Calculated properties

compound, theory, valence band offset ΔEv (positive if lower in the substrate) [eV], conduction band offset ΔEc (positive if lower in the substrate) [eV]
barium zincate (10-10) grown on copper indium oxide (01-12), r2SCAN+rVV10 with HSE06 band edges, -1.50, 0.795